With HSE06, we obtain for As2 B4 P1 Sb1 (Pmm2) a theoretical direct gap E_g,dir of 1.344 eV.
With HSE06, we obtain for Mg6 O7 Zn1 (R-3m) (under 4 GPa) a theoretical direct gap E_g,dir of 5.582 eV.
With HSE06, we obtain for Ga2AlN2P (Imm2) (+1.6% biaxial strain in the (001) plane) a theoretical direct gap E_g,dir of 1.306 eV.
With B1WC, we obtain for Cd1 Mg2 Se4 Zn1 (R3m) a theoretical direct gap E_g,dir of 2.204 eV.
With TASK, we obtain for Al2 Cu1 Sb1 Se2 (I-4m2) (at the lattice parameters of CuAl2AsSe2) a theoretical direct gap E_g,dir of 1.425 eV.
With HSE06, we obtain for Al5 As1 N2 P2 (Imm2) (at the lattice parameters of Ga5N2P2As) a theoretical direct gap E_g,dir of 2.204 eV.
With optB88-vdW, we obtain for Mg4Zn2S3Se3 (P3m1) (on the lattice of Cd4Zn2S3Se3) a theoretical direct gap E_g,dir of 1.808 eV.
Calculations on Ag1 Cs1 O2 (C2/c) with evGW0@r2SCAN yield a theoretical direct gap E_g,dir of 4.140 eV.
With HSE06, we obtain for Ag1 Li1 Te1 (F-43m) a theoretical direct gap E_g,dir of 1.635 eV.
With WC, we obtain for Cl6 Cs2 In1 K1 (R-3) a theoretical direct gap E_g,dir of 3.585 eV.
With DSH, we obtain for Br6 Cs1 Mg1 Sb1 (P312) a theoretical direct gap E_g,dir of 5.185 eV.
With HSE06, we obtain for AuCuSc2Te4 (I-42m) a theoretical direct gap E_g,dir of 1.681 eV and a directionally averaged hole effective mass (harmonic mean) of 0.962 mₑ.
With evGW0@r2SCAN, we obtain for Hg1 Mg3 S3 Te1 (Pmm2) a theoretical direct gap E_g,dir of 2.243 eV.
With MS2, we obtain for Ca1 Na1 Sb1 (F-43m) a theoretical direct gap E_g,dir of 2.157 eV.
With HSE06, we obtain for F3 Na3 O3 Te1 (R3) (under 3 GPa) a theoretical direct gap E_g,dir of 4.855 eV.
Calculations on Mo3 O12 W1 (Cm) (under biaxial strain of +2.4% in the (001) plane, other dimensions fixed) with vdW-DF3-opt2 yield a theoretical direct gap E_g,dir of 1.615 eV.
Calculations on Pb3 S5 Se1 Sn3 (Cm) with mBJ yield a theoretical direct gap E_g,dir of 1.347 eV.
Calculations on Ge1 Si1 (P63mc) with GW (G0W0@r2SCAN) yield a theoretical direct gap E_g,dir of 1.520 eV.
Calculations on InB3As2Sb2 (P-4m2) (on the lattice of InB3P2Sb2) with HSE06 yield a theoretical direct gap E_g,dir of 0.510 eV.
With r2SCAN+rVV10, we obtain for Al3 As3 Ga1 Sb1 (Cm) (under biaxial strain of -1.5% in the (100) plane, other dimensions fixed) a theoretical direct gap E_g,dir of 1.221 eV.
Calculations on As2O3 (arsenic trioxide) (P-421c) with HSE06 yield a theoretical direct gap E_g,dir of 4.304 eV. Measurements on As2O3 (monoclinic, P21/c) find a band gap of 4.0 eV.
With HSE06, we obtain for Mg2CdN2 (I4/mmm) (remark: doubtful) a theoretical direct gap E_g,dir of 0.580 eV.
Calculations on PbZrO3 (lead zirconate) (Ima2) with GLLB-SC yield a theoretical direct gap E_g,dir of 4.718 eV.
Calculations on BaZnOS (P63mc) with GW (G0W0@HSE06) yield a theoretical direct gap E_g,dir of 4.242 eV.
With r2SCAN, we obtain for Al1 B3 N4 (P-4m2) (+3% strain along the [110] axis, no transverse cell relaxation) a theoretical direct gap E_g,dir of 3.851 eV.
With HSE06, we obtain for Li2 N2 Ti1 (P-3m1) (+2.4% uniaxial strain parallel to [1-100]) a theoretical direct gap E_g,dir of 2.429 eV.
Calculations on In2AlAs2P (Cm) with PBEsol0 yield a theoretical direct gap E_g,dir of 1.954 eV.
Calculations on B1 F1 Te1 (R3m) with HSE06+D3(BJ) yield a theoretical direct gap E_g,dir of 3.496 eV.
Calculations on K1 Li2 P1 S4 (I-42m) (at the lattice parameters of KLi2AsS4) with r2SCAN yield a theoretical direct gap E_g,dir of 2.877 eV.
With TASK, we obtain for In5 P2 Sb3 (I-4m2) a theoretical direct gap E_g,dir of 0.456 eV.
With HSE06, we obtain for SnTe (Cmc21) a theoretical direct gap E_g,dir of 1.081 eV. As measured, SnTe (Fm-3m) has a band gap of 0.18 eV.
Calculations on IBr (iodine monobromide) (P21/c) (at the lattice parameters of ICl) with HSE06+D3(BJ) yield a theoretical direct gap E_g,dir of 2.664 eV.